DFT results

compound  symmetry  case  functional  remark  result  experiment
In3Ga3AlSb7  R3m  -  PET-MAD-S 1.6+D3(BJ) (machine-learned potential)  -  formation energy per atom -0.19 eV atom⁻¹  -
Cu  Fm-3m  uniaxially strained by +3% along [111], zero transverse strain  GFN1-xTB (tight binding)  -  energy relative to the unstrained structure 3.694 meV per atom; stress along the uniaxial loading direction (positive for tension) 2.579 GPa  -
Sr2BiTaO6  P4/mmm  -  revPBE  -  theoretical band gap 0.00 eV  -
CuAu-I Ga0.5Al0.5As  -  -  GFN1-xTB (tight binding)  -  cell volume per atom 22.8 Å³/atom  -
beta-Si3N4  P63/m  -2% biaxial strain in the (10-10) plane  DFT (PBEsol)  -  c lattice constant 2.853 angstrom; D_calc 3.259 g/cc; avg. NN distance rNN 1.721 angstrom; d_min(N–first shell) 1.718 angstrom; longest N–neighbour distance in the first coordination sphere 1.739 angstrom; ε⊥ (normal to the (10-10) plane) 1.482 %  unstrained Si3N4 (β (hP14), P63/m): a = 7.608, c = 2.911 Å; unstrained Si3N4 (β, P63/m): density 3.1 g/cm³ (ceramic, hot-pressed)
B2 PbTe  -  -  WC  doubtful: it includes the strain energy of another functional's geometry  E − E_rocksalt 190.0 meV per atom  -
Sr2TaSnO6  P4/mmm  -  DFT (LDA)  -  formation energy per atom -2.89 eV atom⁻¹  -
Na2MnSi2O6  Fdd2  -  PBE+U  -  maximum atom-resolved spin moment 4.580 Bohr magnetons  -
ordered GaP0.6As0.4  R3m  uniaxial [1-100] strain of -4.5%  PET-OMat-S (machine-learned potential)  -  cell volume per atom 21.5 Å³/atom  -
MoS2  -  sheet, biaxial in-plane strain ε = +1.6%  AM05  -  CBM depth below vacuum 4.33 eV  -
MnPt5Ni6  P4/mmm  +2% biaxial strain in the (001) plane  DFT (LDA)  -  net magnetic moment μ 0.69 μB per atom  -
Na2InCrO4  C2/m  -  DFT (r2SCAN)  -  net magnetic moment μ 0.38 μB per atom  -